tetragonal KLaNi₄As₄ (No. 123) was studied in r2SCAN, where its formation energy equals -0.65 eV/atom.

Within r2SCAN+U, V4WMo3O22 (Cc) is found to have a formation energy of -2.10 eV/atom.

monoclinic Li₄₇TcO₂₃N (No. 6) was studied in r2SCAN, where its formation energy equals -1.77 eV/atom.

Within r2SCAN, tetragonal CdInGaGeN₄ (No. 82) is found to have a formation energy of -0.20 eV/atom.

monoclinic Li₃InV₂O₈ (No. 12) was studied in r2SCAN, where its formation energy equals -2.42 eV/atom.

Within r2SCANh, triclinic Y₄Bi₄AuInSn₆O₂₈ (No. 1) is found to have a formation energy of -2.06 eV/atom.

orthorhombic bismuth metasilicate (No. 36) was studied in HSE06, where its formation energy equals -1.82 eV/atom.

ZnP2 (P41212) was studied in r2SCAN+rVV10, where its formation energy equals -0.31 eV/atom. In experiments on it, the formation enthalpy is -101.7 kJ/mol, or -0.3513 eV/atom (tetragonal, 298 K).